Calculated properties

r2SCAN ΔSCF on r2SCAN+rVV10 geometries predicts that a surface Hf atom (bonded to 3 O and 4 F, and to N of the adsorbate; 1.8 Å below the adsorbate-free surface's top heavy atom) beside intact adsorbed NMe3 on monoclinic HfO2 (-111) surface after fluorination (18.3 × 10¹⁴ F atoms/cm²) (adsorbed at an areal density of 0.76/nm²) (remark: its lab check passed, but had no case like this; the surface is metastable, as it has a lower form; its calibration, in a metal, may not carry over; a bond of the surface opens; less sure for a transition metal in a compound) has a Hf 4f7/2 core ionization energy (relative to the vacuum level of the surface with no adsorbate, calibrated using one experimental peak) of 24.87 eV.
r2SCAN+rVV10 predicts that the RuAl(110)/wz-AlN(0001)/RuAl(110) stack in short circuit (8 cation planes thick, CsCl-type RuAl strained to fit the film, abrupt single-domain model, polarized from bottom to top, with one N vacancy in the outermost layer at the top interface, one per 83 Å², neutral cell, planes counted from the interface that the polarization points away from) (remark: not checked against measurements; the electrode is strained by up to 6.2%; an electrode reconstructed) has a N(EF) in cation plane 1 of 0.011 per eV per cation, a N(EF) in cation plane 2 of 0.00083 per eV per cation, a N(EF) in cation plane 3 of 8.8e-05 per eV per cation, a N(EF) in cation plane 4 of 1.3e-05 per eV per cation, a N(EF) in cation plane 5 of 4.2e-05 per eV per cation and a N(EF) in cation plane 6 of 0.00029 per eV per cation.
DFT-PBEsol predicts that a random distribution of Si on the La sublattice of tetragonal lanthanum disilicide (LaSi2) [I41/amd, tetragonal] (concentration 19% on the lanthanum sublattice, 6.2 per 100 sites overall) (remark: many defects may have changed form on relaxing; not fully relaxed) has a minimum interatomic distance r_min for La-La pairs of 3.92 Å, a d_min(La–Si) of 2.97 Å and a minimum interatomic distance r_min for Si-Si pairs of 2.31 Å.
DFT-r2SCAN predicts that interstitial I in IrO2 [P42/mnm] (most stable site, I next to 3 O and 1 Ir, host Ir displaced off the lattice sites, I taken from HI with release of H2) (remark: not checked against measurements; the small cell strains the interstitial, raising its energy) has an E_sol (no ZPE) of 8.70 eV and an E_sol (with ZPE) of 8.73 eV.
DFT-r2SCAN gives gold in an interstitial position (Au(i)) in hexagonal vanadium nitride (VN) [P-6m2, hexagonal] (remark: not checked against measurements; it pushes an atom of V off its site) a solution energy of Au relative to bulk Au of 15.95 eV.
DFT-r2SCAN predicts that Zn-for-W substitution in amorphous W64B20N16 (averaged over the different sites) (remark: a learned potential made the glass) has an electrons lost by Zn according to Bader charge analysis of 0.26 e, a Bader atomic volume of Zn of 11.2 Å3, a magnetic moment of the zinc atom, m(Zn) of 0 μ_B and a distance from Zn to its nearest neighbor of 2.25 Å.
G0W0@ωB97X-D3(BJ)//ωB97X-D3(BJ) predicts that gaseous triaz (name: the neutral radical of the 1,3-diisopropyltriazenido ligand) (remark: not checked against measurements) has an IE of occupied level 13, numbered from the top with degenerate levels merged of 14.9 eV, an IE of occupied level 14, numbered from the top with degenerate levels merged of 15.3 eV, an IE of occupied level 15, numbered from the top with degenerate levels merged of 15.7 eV, an IE of occupied level 16, numbered from the top with degenerate levels merged of 15.7 eV, an IE of occupied level 17, numbered from the top with degenerate levels merged of 16.1 eV and an IE of occupied level 18, numbered from the top with degenerate levels merged of 17.2 eV.
HSE06-D3(BJ)//r2SCAN+rVV10 gives the reaction La-O-H* + Sn(NMe2)4 → La-O-Sn(NMe2)3* + HNMe2 (next cycle's ligand exchange; following O-H* + LaCp3 → O-La(C5H5)2* + CpH and then O-La(C5H5)2* + H2O → O-La(C5H5)(OH)* + CpH and then O-La(C5H5)(OH)* + H2O → O-La(OH)2* + CpH; the grafted La is bonded to two O and two OH of the surface) on OH-terminated α-cristobalite SiO2(101) with 4.9 OH nm⁻² as single silanols (simulation box cross-sectional area: 1.63 nm2) (remark: r2SCAN+rVV10 missed its lab check on barriers; the reference surface relaxed to a lower form; the starting fragment isn't quite the equation's) an energy barrier relative to the adsorbed reactants of 0.12 eV, a transition-state energy relative to the separated reactants of -1.67 eV, a backward activation energy from the adsorbed product complex of 0.39 eV and an effective barrier with desorption included (largest climb from any state to a later one along the reaction path) of 0.78 eV.
r2SCAN ΔSCF on HSE06 geometries predicts that an O atom (bonded to 1 Si at 1.64 Å and 2 Hf at 2.15 to 2.27 Å; 2.6 Å from the defect's centre; 0.2 Å into the amorphous SiO2 from the interface) at interstitial H (charge -1; 0.5 Å into the amorphous SiO2 from the interface) in a stack of amorphous Hf0.5Zr0.5O2 on amorphous SiO2 (remark: atoms' shifts narrowly missed their lab check; one small model of the interface; includes a wider rearrangement of the stack) has an O 1s BE shift vs. the same atom without the defect of 0.61 eV.
r2SCAN on r2SCAN+rVV10 geometries gives a C atom (bonded to H and 2 O, and to N of the surface) of intact adsorbed HCOOH on bare (10-10) face of GaN (adsorbed at an areal density of 1.01/nm²) (remark: at best metastable, as a reacted form is lower) a ground-state QTAIM charge of C of 1.41 e, a Bader charge on C in the core-hole state, including the charge of the hole of 0.26 e and a Bader electron gain ΔN of the adsorbate in response to core ionization (overestimates the transferred charge) of 0.68.
PBEsol ΔSCF on HSE06 geometries predicts that a Si atom (bonded to 3 Si at 2.34 to 2.40 Å and 1 As at 2.39 Å; bonded to the added As; 1.9 Å into the Si from the interface) at a Si dangling bond (backed by three Si, a model of the Pb1 centre) with As in place of the Si (charge 0; 0.5 Å into the Si from the interface) in a stack of SiO2 film on the Si(001) substrate (remark: atoms' shifts narrowly missed their lab check; one small model of the interface; the frozen core made Si's shifts 12% too large in test molecules) has a BE(Si 2p) − mean BE(Si 2p inside defect-free Si) of 0.17 eV, an initial-state contribution to the Si 2p core-level shift relative to the mean line position inside the defect-free Si of 0.10 eV and a final-state shift ΔEFS(Si 2p) from the mean line inside defect-free Si of 0.07 eV.
LAK on r2SCAN geometries gives a Ga atom (bonded to 4 O; 2.35 Å from the defect) at interstitial H (charge -1; as a hydroxyl; nearest metals Ga at 2.3 Å, Ga at 2.6 Å, In at 2.6 Å, Ga at 2.7 Å and In at 2.7 Å) in amorphous indium-gallium oxide (1:1 In:Ga) (remark: such values missed their lab check; a learned potential made the glass; metals trap two of the electrons, and in HSE06 such forms are almost never as stable as charge +1; includes a lasting rearrangement of the glass) a ⁷¹Ga C_Q of -9.3 MHz.
HSE06 on r2SCAN geometries gives a Ga atom (bonded to 4 O; 3.09 Å from the defect) at interstitial H (charge -1; as H on metal; nearest metals Zn at 1.6 Å, Ga at 1.7 Å, Ga at 3.1 Å, Zn at 3.2 Å and Zn at 3.4 Å) in amorphous gallium-zinc oxide (1:5 Ga:Zn) (remark: such values missed their lab check; a learned potential made the glass; usually not the lowest form at this charge) a ⁷¹Ga C_Q of 25.1 MHz.
DFT-r2SCAN gives a Zn atom (bonded to 4 O; 3.17 Å from the defect) at an O vacancy (charge 0; the missing O was bonded to 1 In and 3 Zn; nearest metals In at 1.4 Å, Zn at 1.9 Å, Zn at 2.0 Å, Zn at 2.2 Å and Zn at 3.2 Å) in amorphous In-Ga-Zn-O (In:Ga:Zn = 2:1:3) (remark: such values missed their lab check; a learned potential made the glass) a ⁶⁷Zn NMR quadrupolar coupling parameter C_Q of 16.3 MHz and an asymmetry parameter η of the electric field gradient tensor of 0.40.
r2SCAN + SOC predicts that orthorhombic LiIr3 [Imm2, orthorhombic] (remark: not checked against measurements) has a ballistic conductance per unit area across the (111) plane of 1.02 ×10¹⁵ S/m² and an average Sharvin conductance per unit area over all plane orientations of 0.885 ×10¹⁵ S/m².
a mean-field microkinetic model on r2SCAN+rVV10//rev-vdW-DF2 (worse than guessing on published processes) predicts that thermal-mode ALD Pt on Pt(111) (precursor: Pt(CH2CHCH2)2, co-reactant: H2O) (doses: 10 Pa for 2 s then 100 Pa for 10 s, with 5 s purges) (remark: this model missed its lab check; the precursor already loosens a ligand as it lands; the model has no sink for the precursor's carbon, so any that stays limits growth; self-limited growth; growth that counts as self-limited may still rise with the dose) has a net number of Pt atoms deposited per unit area per cycle at 400 °C of 7.4 atoms/nm².